DFT results

r2SCAN+rVV10 predicts that YSF(0001) [P6$_{3}$/mmc] grown on DyCl$_{3}$(001) [Cmcm] has a W$_{sep}$ of 0.62 J/m², a minimum atom–atom distance between film and substrate of 2.17 angstrom and an interface dipole potential of -0.30 eV.
r2SCAN+rVV10 gives Cu(111) on TaN(10−10) (tungsten carbide structure) a W$_{sep}$ of 2.10 J/m², an effective work of adhesion min(W$_{sep}$, 2γ_metal) of 2.10 J/m², a Young–Dupré contact angle of 82 ° and an interface distance d$_{int}$ of 1.91 angstrom.
r2SCAN+rVV10 gives the Ga(010)–FeB-type TiSi(110) interface a W$_{sep}$ of 2.17 J/m², an effective work of adhesion min(W$_{sep}$, 2γ_metal) of 2.17 J/m² and an interface distance d$_{int}$ of 1.27 angstrom.
r2SCAN+rVV10 gives R-3m KLaTe2(10-14) on I4/mmm Ba2ZnN2(001) a W$_{sep}$ of 0.72 J/m², a minimum atom–atom distance between film and substrate of 2.19 angstrom and an interface dipole potential of 1.89 eV.
r2SCAN+rVV10 gives Ca(100) [Fm$\bar{3}$m] grown on LaCuOS(102) [P4/nmm] (remark: this method failed a lab check: work of separation) a W$_{sep}$ of 1.23 J/m².
r2SCAN+rVV10 gives P63/mmc Ti(10-11) on Pm-3m NbIr3(100) a W$_{sep}$ of 6.79 J/m², a minimum atom–atom distance between film and substrate of 2.45 angstrom and a work function difference (film minus the substrate) of -0.86 eV.
r2SCAN+rVV10 predicts that I4/m Hf5Te4(110) on P21/m HfS3(001) (remark: this method failed a lab check: work of separation) has a W$_{sep}$ of 1.05 J/m².
r2SCAN+rVV10 predicts that Bi(01$\bar{1}$2) [R$\bar{3}$m] grown on TiS$_{3}$(001) [P2$_{1}$/m] (remark: this method failed a lab check: work of separation) has a W$_{sep}$ of 0.40 J/m².
r2SCAN+rVV10 predicts that La$_{2}$Si$_{2}$O$_{7}$(011) [P2$_{1}$/c] grown on TaON(100) [P2$_{1}$/c] has a W$_{sep}$ of 1.08 J/m², a minimum atom–atom distance between film and substrate of 2.06 angstrom and an interface dipole potential of -2.38 eV.
r2SCAN+rVV10 gives NiGe(101) [Pnma] grown on Sc$_{5}$Ge$_{3}$(0001) [P6$_{3}$/mcm] a W$_{sep}$ of 3.15 J/m², a minimum atom–atom distance between film and substrate of 2.41 angstrom and a work function difference (film minus the substrate) of 2.56 eV.
r2SCAN+rVV10 predicts that AuSn$_{4}$(010) [Ccce] grown on TmMg(111) [Pm$\bar{3}$m] has a W$_{sep}$ of 2.69 J/m², a minimum atom–atom distance between film and substrate of 2.66 angstrom and a work function difference (film minus the substrate) of 1.30 eV.
r2SCAN+rVV10 gives the Cr(110)–rock salt-type ScN(001) interface (remark: this method failed its lab check) a W$_{sep}$ of 1.80 J/m², an effective work of adhesion min(W$_{sep}$, 2γ_metal) of 1.80 J/m² and a Young–Dupré contact angle of 115 °.